First-principles data

At the DFT (r2SCAN) level, a neutral Hf vacancy in HfZrCS (R3m) (28-atom cell) shows a mean outward relaxation of the nearest neighbours around the defect of 0.130 Å and a maximum host-atom displacement of 0.132 Å. According to hybrid DFT (HSE06), Cd substituting for Na in Na2Ba2UO2S4 (P-1) (25% Cd) (remark: doubtful) has a calculated largest gap near E$_F$ of 1.920 eV. At the hybrid DFT (HSE06) level, MgGe$_2$O$_3$ (C2/m, monoclinic) shows a calculated band-gap energy of 2.9 eV. At the DFT (r2SCAN) level, In$_6$N$_5$As (P31m, trigonal) shows an a-axis length of 6.348 Å and a unit cell dimension c of 5.932 Å. At the DFT (r2SCAN) level, a Sb-on-Bi substitution (SbBi) in SrCuBi (P$\bar{6}$m2, hexagonal) (1-in-8 replacement) shows an electronic DOS in a window of about ±0.4 eV centered on the Fermi energy of 0.226 states/eV per atom. According to PET-OMAD-S (machine-learned potential), the (110) surface of Pt$_5$Au (P4/mmm, tetragonal) (3.9 Å thick film) has a surface energy σ of 2.0 J/m². At the DFT (r2SCAN) level, Zr$_6$RhSb$_2$ (P31m, trigonal) shows an a-axis length of 7.870 Å and a unit cell dimension c of 3.656 Å. At the LC-ωPBE level, a W-on-In substitution (WIn) in tetragonal AgInSe$_2$ (1-in-8 replacement) shows a calculated E$_{LUMO}$ − E$_{HOMO}$ of 4.868 eV. At the hybrid DFT (HSE06) level, a neutral Rb-on-Na antisite in RbNaCuP (P21/m) (32-atom cell) shows a calculated largest gap near E$_F$ of 1.576 eV and a calculated E$_{LUMO}$ − E$_{HOMO}$ of 1.576 eV. At the r²SCAN+SOC level, Ta$_3$V$_3$Rh$_2$ (R32, rhombohedral) shows a calculated band-gap energy of 0.0 eV. At the DFT (r2SCAN) level, Ge substituting for Ga (site 1 of 2) in BaSrGa2Al2 (P4mm) (1 in 8) (remark: doubtful) shows a unit cell dimension c of 7.972 Å. According to DFT (PBEsol), Ta$_2$NbRu$_3$GeSi$_2$ (Amm2, orthorhombic) has an electronic DOS in a window of about ±0.4 eV centered on the Fermi energy of 0.639 states/eV per atom and an ω$_{max}$(Γ) of the simulation cell of 411.4 1/cm.